DFT results

compound	space group	case	method	E_sol(Cu) [eV]	solution enthalpy ΔH_sol of Cu at the solid solubility limit [eV]	Cu solute misfit volume ΔV [Å^3]	heat of solution at saturation minus that from the element [eV]
hcp Hf	P6_3/mmc	dilute Cu dopant	r2SCAN	0.70	1.16	-10.7	0.46
Ti3GaC2 MAX phase	-	dilute Cu dopant	r2SCAN	0.69	0.72	-0.5	0.03
NiIr7	Fm-3m	dilute Cu dopant	r2SCAN	0.32	0.32	-2.0	0.00
VB3	C2/m	dilute Cu dopant	r2SCAN	2.39	2.39	7.2	0.00